DFT results

Calculations on orthorhombic LiMnO₂ with DFT-PBE yield a calculated smallest direct gap of 1.37 eV.
With r²SCAN+rVV10, we obtain for Gd2WO6 in Ccce a volume of 13.2 Å³/atom.
With r²SCAN+rVV10, we obtain for BaZnBr₄ in I4₁/a, #88 a net spin moment of 0.00 Bohr magnetons per atom.
With DFT-r2SCAN, we obtain for IrIn₃ in Pnma, #62 a ρ of 10.66 g/cm³, a decomposition energy (negative if stable) of -39 meV atom⁻¹, a cohesion energy of 3.85 eV/atom and a DOS(E_F) of 0.37 per eV per atom.